Calculated properties

* Cs$_3$RbSn$_4$Sb$_4$ (Cm, No. 8): MACE-MPA-0 (machine-learned potential) bulk elastic modulus 18 GPa
* HfZrN (P2/m, No. 10): SevenNet-l3i5 (machine-learned potential) mean atomic volume 15.9 Å^3/atom
* MnB (I4$_1$/amd, No. 141): HSE calculated band gap E$_g$ 0.00 eV [experiment: MnB (Pnma): band gap = 0 eV (a metal, no gap)]
* ordered Zn$_{0.5}$Cd$_{0.5}$As$_2$ (P222$_1$, No. 17), (2,2) superlattice: HSE calculated band gap E$_g$ 0.98 eV